According to r²SCAN+rVV10, K3Al2Sb3 [Cmcm] has a Bader partial charge averaged over K sites of 0.77 e, a Bader partial charge averaged over Al sites of 1.61 e and a Bader partial charge averaged over Sb sites of -1.84 e.
At the r²SCAN+rVV10 level, TlAsO2 [Cc] shows a Bader partial charge averaged over Tl sites of 0.74 e, a Bader partial charge averaged over As sites of 1.74 e and a Bader partial charge averaged over O sites of -1.24 e.
At the r2SCAN meta-GGA level, RbNa2Ge17 [Fd-3m] shows a Bader partial charge averaged over Rb sites of 0.81 e, a Bader partial charge averaged over Na sites of 0.83 e and a Bader partial charge averaged over Ge sites of -0.15 e.
At the r²SCAN+rVV10 level, KAmSe4 [P4/nbm] shows a Bader partial charge averaged over K sites of 0.81 e, a Bader partial charge averaged over Am sites of 1.59 e and a Bader partial charge averaged over Se sites of -0.60 e.
According to r2SCAN meta-GGA, Ti3WN4 [Pm-3m] has a Bader partial charge averaged over Ti sites of 1.80 e, a Bader partial charge averaged over W sites of 1.86 e and a Bader partial charge averaged over N sites of -1.81 e.
According to r²SCAN+rVV10, Ba6Pt2Au [P-31m] has a Bader partial charge averaged over Ba sites of 0.84 e, a Bader partial charge averaged over Pt sites of -1.78 e and a Bader partial charge averaged over Au sites of -1.49 e.
According to r2SCAN meta-GGA, Hf6ZrNb [Amm2] has a Bader partial charge averaged over Hf sites of 0.12 e, a Bader partial charge averaged over Zr sites of 0.61 e and a Bader partial charge averaged over Nb sites of -1.34 e.
At the r2SCAN meta-GGA level, Ca6N3IF2 [P-3m1] shows a Bader partial charge averaged over Ca sites of 1.45 e, a Bader partial charge averaged over N sites of -2.02 e, a Bader partial charge averaged over I sites of -0.81 e and a Bader partial charge averaged over F sites of -0.91 e.
According to r2SCAN meta-GGA, Sr2MgAg4Sn3 [P-4m2] has a Bader partial charge averaged over Sr sites of 1.41 e, a Bader partial charge averaged over Mg sites of 1.42 e, a Bader partial charge averaged over Ag sites of -0.79 e and a Bader partial charge averaged over Sn sites of -0.36 e.
According to r2SCAN meta-GGA, YAs3O9 [Cc] has a Bader partial charge averaged over Y sites of 2.38 e, a Bader partial charge averaged over As sites of 2.87 e and a Bader partial charge averaged over O sites of -1.22 e.
According to r²SCAN+rVV10, YCu2Sb2O4S2 [I4/mmm] has a Bader partial charge averaged over Y sites of 2.27 e, a Bader partial charge averaged over Cu sites of 0.55 e, a Bader partial charge averaged over Sb sites of 1.91 e, a Bader partial charge averaged over O sites of -1.36 e and a Bader partial charge averaged over S sites of -0.87 e.
According to r²SCAN+rVV10, Rb2PaAt6 [Fm-3m] has a Bader partial charge averaged over Rb sites of 0.87 e, a Bader partial charge averaged over Pa sites of 1.95 e and a Bader partial charge averaged over At sites of -0.62 e.
At the r²SCAN+rVV10 level, ordered NiTe1.5Se0.5 [C2/m] shows a Bader partial charge averaged over Ni sites of 0.17 e, a Bader partial charge averaged over Te sites of 0.02 e and a Bader partial charge averaged over Se sites of -0.40 e.
At the r²SCAN+rVV10 level, Y2Bi [I4/mmm] shows a Bader partial charge averaged over Y sites of 1.07 e and a Bader partial charge averaged over Bi sites of -2.13 e.
According to r²SCAN+rVV10, RbNaLiBi [R3m] has a Bader partial charge averaged over Rb sites of 0.70 e, a Bader partial charge averaged over Na sites of 0.75 e, a Bader partial charge averaged over Li sites of 0.86 e and a Bader partial charge averaged over Bi sites of -2.30 e.
According to r2SCAN meta-GGA, Ti2CP [P6_3/mmc] has a Bader partial charge averaged over Ti sites of 1.65 e, a Bader partial charge averaged over C sites of -1.95 e and a Bader partial charge averaged over P sites of -1.34 e.
According to r2SCAN meta-GGA, LaYUO6 [P-31c] has a Bader partial charge averaged over La sites of 2.26 e, a Bader partial charge averaged over Y sites of 2.23 e, a Bader partial charge averaged over U sites of 2.96 e and a Bader partial charge averaged over O sites of -1.24 e.
At the r2SCAN meta-GGA level, MgPdIn [I4mm] shows a Bader partial charge averaged over Mg sites of 1.58 e, a Bader partial charge averaged over Pd sites of -1.30 e and a Bader partial charge averaged over In sites of -0.27 e.
According to r²SCAN+rVV10, C9H7BrN2O4 [P21] has a Bader partial charge averaged over C sites of 0.30 e, a Bader partial charge averaged over H sites of 0.24 e, a Bader partial charge averaged over O sites of -0.84 e, a Bader partial charge averaged over N sites of -0.45 e and a Bader partial charge averaged over Br sites of -0.08 e.
At the r²SCAN+rVV10 level, ordered Cs2.5Rb0.5Bi [P-6m2] shows a Bader partial charge averaged over Cs sites of 0.62 e, a Bader partial charge averaged over Rb sites of 0.66 e and a Bader partial charge averaged over Bi sites of -1.87 e.
At the r²SCAN+U level, FeSe2O5 [C2/c] shows a Bader partial charge averaged over Fe sites of 1.56 e, a Bader partial charge averaged over Se sites of 2.08 e and a Bader partial charge averaged over O sites of -1.15 e.
At the r²SCAN+rVV10 level, FrPaCl6 [R-3m] shows a Bader partial charge averaged over Fr sites of 0.93 e, a Bader partial charge averaged over Pa sites of 2.66 e and a Bader partial charge averaged over Cl sites of -0.60 e.
According to r²SCAN+U, spinel CoFe2O4 [Fd-3m] has a Bader partial charge averaged over Co sites of 1.38 e, a Bader partial charge averaged over Fe sites of 1.91 e and a Bader partial charge averaged over O sites of -1.30 e.
According to r²SCAN+U, Li4MnCr3O8 [C2/m] has a Bader partial charge averaged over Li sites of 0.90 e, a Bader partial charge averaged over Mn sites of 1.78 e, a Bader partial charge averaged over Cr sites of 1.82 e and a Bader partial charge averaged over O sites of -1.36 e.